Computed values

crystal, symmetry, case, method, remark, result
tetragonal PbTi2SnO6, P4mm, "F incorporated on the O sublattice (1-fold site), 16.7% F doping", LDA+U, doubtful: the cell isn't fully relaxed, net spin moment of the cell 1 μB; largest spin moment on one atom 0.829 μB
trigonal EuIn2Bi2(10-10) slab, P-3m1, film 9.2 angstroms in thickness, DFT (PBEsol), -, mean distance to the nearest neighbour 3.051 Å; distance between the film's outermost nuclei 7.627 Å; shortest distance between two atoms 2.952 Å
rhombohedral ordered Ga0.5Al1.5O3(11-20) slab, R-3, film 4.9 angstroms in thickness, DFT (PBEsol), -, electron affinity 3.99 eV
orthorhombic Ti2NbAl5, Pmm2, -, DFT (PBEsol), -, density of states within about 0.4 eV of the Fermi level 0.550 states/eV per atom
rhombohedral ordered Ge0.875Si0.125, R3, "Sb incorporated on the Ge sublattice (site 2 of 3), 1 of 28 replaced", GFN1-xTB (tight binding), -, density of states within about 0.4 eV of the Fermi level 0.235 states/eV per atom
trigonal ordered W0.5Mo0.5Al5, P312, "neutral W-on-Al antisite defect (site 5 of 5), 36-atom host supercell, chemical potentials taken from the elemental phases", WC, doubtful: it includes the strain energy of another functional's geometry, formation energy 1.09 eV
trigonal HfSn2S4Se2, P3m1, "neutral Se vacancy (next to 3 Sn), 36-atom host supercell, chemical potentials taken from the elemental phases", DFT (PBE), doubtful: it includes the strain energy of another functional's geometry, formation energy 0.96 eV
ZrTiN2, R-3m, "neutral Zr-on-Ti antisite, 28-atom cell", DFT (PBEsol), -, density of states within about 0.4 eV of the Fermi level 0.394 states/eV per atom